DFT results

Within PBEsol on r2SCAN geometries, the (0001) I2 intrinsic stacking fault in Si (P63/mmc) is found to have a fault energy per unit area of -60.6 mJ/m². Within HSE06-D3(BJ)//r2SCAN+rVV10, the reaction O-H* + HfCp(OMe)3 → O-Hf(C5H5)(OMe)2* + MeOH (HfCp(OMe)3 = (cyclopentadienyl)trimethoxohafnium) on a-TiO2 with a surface OH coverage of 4.1 per nm² (surface cell area 1.46 nm²) (remark: not checked against measurements; one patch of a glass that a learned potential made) is found to have an adsorbed-product state energy with respect to the isolated reactants of -2.39 eV, a reaction energy to the fully separated products, referenced to the separated reactants of -1.21 eV and an energy of desorption of the volatile product of 1.19 eV. Within RPBE + dilute-defect thermodynamics, Ti5Si3 (P63/mcm) (0.2 at.% excess Si) (remark: the same calculation in r2SCAN missed its lab check on diffusion in compounds; a lower path may exist) is found to have a total effective activation energy (vacancy formation plus migration) for diffusion perpendicular to the c axis by Si vacancies at 300 °C of 7.31 eV, an apparent basal-plane diffusion activation energy at 300 °C, Si antisite–vacancy complex mechanism, formation plus migration of 5.12 eV, an apparent basal-plane diffusion activation energy at 300 °C, Ti antisite–vacancy complex mechanism, formation plus migration of 10.17 eV, a Q_eff (E_f + Em) for diffusion via Si interstitials, ⊥ c, 300 °C of 4.33 eV and a Q_eff (E_f + Em) for diffusion via Ti interstitials, ⊥ c, 300 °C of 6.00 eV. Within PBE0-D3(BJ)//ωB97X-D3(BJ), the reaction AlHI2(g) + e⁻ → AlHI(g) + I⁻(g) (remark: not checked against measurements) is found to have a thermodynamic energy threshold E_thr at 0 K of 0.45 eV. Within rev-vdW-DF2, CH3C adsorbed on the Al-terminated RuAl(100) surface is found to have a closest C(ads)–Al(surf) contact of 1.96 angstrom, a closest C(ads)–Ru(surf) contact of 2.50 angstrom, an internal C-C bond length of the adsorbate of 1.51 angstrom and a longest C–H bond in the adsorbed species of 1.12 angstrom. The reaction BH2* → BH* + H* (decomposition of an adsorbed fragment; the group's H moves to a surface Ge atom that is three or more bonds from its site, and its B atom bonds to a surface Ge atom that is bonded to its site) at the two atoms of one dimer (Ge-BH2 and Ge-H) on otherwise clean Si(001)-2×1, with its top layer of Ge (2.36 nm² cell) was studied in rev-vdW-DF2//r2SCAN+rVV10 (remark: not checked against measurements; the surface rearranged as it relaxed), where its ΔE_rxn equals 0.58 eV and its ΔEr (product at best site found) equals -0.15 eV. Al_C in C (Fd-3m) (charge state 0, total spin 1/2, approximate point group C3v) was studied in r2SCAN on HSE06 geometries, where its total spin population on the Al atoms equals 0.05 electrons and its total spin population on the C atoms equals 0.95 electrons. Within r2SCAN+rVV10, the reaction ZrH2* + F* + SiH4(g) → ZrH3* + SiH3F(g) at a top Zr atom (originally bonded to 6 F) on beta-ZrF4 (100) (1.54 nm² supercell) (remark: not checked against measurements) is found to have a reaction energy of the ligand's uptake of 1.07 eV. A free-standing 0.83 nm diameter [10-10] nanowire of WC (P-6m2) (26 atoms per repeat, as W13C13) was studied in RPBE on rescaled r2SCAN geometries (remark: not checked against measurements), where its energy ΔE above the bulk crystalline phase (T = 0 K) equals 1.241 eV per atom and its surface excess energy based on nominal area at 0 K equals 3.88 J m-2. a free-standing (100) slab of monoclinic (P21/c) Hf0.5Zr0.5O2 with 6 cation layers (Hf and Zr on alternating planes, each surface covered with 2 HCl per 27 Å² cell) was studied in one-shot HSE06 on r2SCAN+rVV10 orbitals and geometries (remark: not checked against measurements; sensitive to the arrangement of H), where its ionization energy shift with respect to the bare film (referenced to the bulk band edge, average of both faces) equals 0.80 eV. the forward step Al(N(CH3)3)* → Al* + N(CH3)3* on the mixed Al/Ir-terminated IrAl(110) surface was studied in harmonic transition-state theory on rev-vdW-DF2 (remark: this method missed its lab check on barriers), where its log10 of the forward rate constant in s⁻¹ at 200 °C equals 1.6, its log10 of the forward rate constant in s⁻¹ at 300 °C equals 3.7, its log10 of the forward rate constant in s⁻¹ at 400 °C equals 5.1 and its log10 of the backward rate constant in site⁻¹ s⁻¹ at 300 °C and unit coverages equals 8.1. An O atom (bonded to 2 In, 1 Ga and 1 Zn; 3.52 Å from the defect) at an O vacancy (charge 0; the missing O was bonded to 4 In; nearest metals In at 1.8 Å, In at 2.2 Å, In at 2.3 Å, In at 2.5 Å and In at 3.7 Å) in amorphous InGaZnO_x (In/Ga/Zn molar ratio 5/1/3) was studied in LAK on r2SCAN geometries (remark: such values missed their lab check; a learned potential made the glass), where its oxygen-17 quadrupolar coupling C_Q equals 2.04 MHz. Within GGA-PBEsol, Lu2Pd2In (P4/mbm) (relaxed using the r2SCAN functional) is found to have a ballistic conductance per unit area across the (001) plane of 0.419 ×10¹⁵ S/m², a ballistic conductance per unit area across the (100) plane of 0.363 ×10¹⁵ S/m², a ballistic conductance per unit area across the (110) plane of 0.349 ×10¹⁵ S/m², a ballistic conductance per unit area across the (101) plane of 0.453 ×10¹⁵ S/m² and a ballistic conductance per unit area across the (111) plane of 0.454 ×10¹⁵ S/m². The band of the Mo-O stretch of O bonded to Al and Mo (one mode per cell) at the reacting site before the step O-MoF5* + H2O → O-MoF4(OH)* + HF (earlier: MoF6 binds at O-H and loses F as HF) on surface-hydroxylated α-Al2O3(0001) with bridge-bonded OH at an areal density of 15.3 nm⁻² (1.4 nm² surface cell) was studied in GGA-PBEsol (remark: not checked against measurements), where its infrared intensity per cell for polarization perpendicular to the surface equals 140 km/mol. Within ωB97X-D3(BJ), the transition state of the gas-phase addition MoO2(acac)2 + NH3 → MoO(acac)2(NH2)(OH) (singlet path; acac: acetylacetonate) is found to have a modulus of the imaginary frequency ω‡ of 1364 cm⁻¹ and a net charge of the first reactant fragment from Hirshfeld population analysis of -0.02 e. Se_O in β-Ga2O3 (C2/m) (charge 0, on the O site with 3 Ga at 1.84 to 1.94 Å, atom: Ga with 3 O at 1.82 to 1.85 Å and 1 Se at 2.27 Å, 2.3 Å from the defect) was studied in r²SCAN, where its ground-state q_Bader(Ga) equals 1.73 e and its defect-induced change in the Bader charge on gallium equals -0.18 e. The band of the skeletal bend at CH bonded to two C and Hf (the lower in wavenumber of 2 such; 2 modes per cell) at the reacting site before the step O-H* + O-Hf(C5H5)(NMe2)2* → (O)2Hf(C5H5)(NMe2)* + HNMe2 (earlier: HfCp(NMe2)3 binds at O-H and loses NMe2 as HNMe2) on OH-terminated amorphous SiO2 (4.1 OH nm⁻²) (1.5 nm² surface cell) was studied in GGA-PBEsol (remark: such values missed their lab check in r2SCAN+rVV10; one small patch, and a learned potential made the glass), where its intensity-weighted average harmonic wavenumber equals 613 cm⁻¹. HBr precursor or reactant on an unpassivated cubic TaN (100) surface, distorted (coverage 0.65 per nm², reacted: split into Br (on Ta) and H (on Ta), 1 Br-H bond opened) was studied in rev-vdW-DF2 (remark: the same calculation in r2SCAN+rVV10 missed its lab check; the thin slab distorts; the surface is metastable, as it has a lower form), where its ΔE_ads, reactive, from the gas phase (exothermic < 0) equals -2.61 eV. Within ωB97M-V//ωB97X-D3(BJ), gaseous GeMeBr2 (name: dibromo(methyl)germanium) is found to have an E(cation//cation) − E(cation//neutral) of -1.07 eV and a change in anion energy upon geometry optimization from the neutral structure of -0.85 eV. Within HSE, an adatom of Hf on free-standing monolayer 2H-WS2 (remark: the same atoms are lower as another defect; such sites, shapes and spins missed their lab check) is found to have a Hf–S bond length to the nearest neighbor (q = -1) of 2.29 angstrom, a Hf height above the top atomic layer in charge state -1 of 1.00 angstrom and a Bader charge on Hf (q = -1) of 1.46 e. Randomly distributed Al_Hf substitutional defects in HfN (Fm-3m) (Hf-site fraction 12%, overall site fraction 5.8/100, no phonons, direction-averaged) was studied in LDA + Kubo-Greenwood on PBEsol geometries (remark: not checked against measurements), where its ρ0 equals 25.3 uOhm cm and its concentration-normalised residual resistivity of the defects equals 4.4 μΩ cm per % of sites. A C atom (bonded to 2 C and N) of intact adsorbed aniline on clean Cu(111) (surface coverage 1.14 nm⁻²) was studied in PBEsol ΔSCF on r2SCAN+rVV10 geometries (remark: not checked against measurements), where its core-level C 1s binding-energy shift (relative to C bonded to N and 2 C in gaseous aniline, after adding the adsorbate-free surface's work function) equals -0.72 eV. CHC(O)CHC on Mo(110) was studied in RPBE//rev-vdW-DF2 (remark: the same calculation in rev-vdW-DF2 missed its lab check), where its E_form (ref. CH4(g), H2O(g), H2(g)) equals 4.95 eV. adsorbed ClF3 on bare Ru(0001) (coverage 0.99 per nm², reacted: split into Cl (on Ru) and 3 × F (on Ru), 3 Cl-F bonds opened) was studied in r2SCAN+rVV10, where its net atomic (Bader) charge on the original adsorbate atoms equals -2.46 e and its change in work function on adsorption (ΔΦ) equals 0.29 eV.